DFT results

When trigonal ordered Mg1.5Zn0.5GeO4 [No. 164] (lattice parameters set to Mg3ZnSi2O8 values) is calculated with SCAN+rVV10, the computed band gap is 3.67 eV.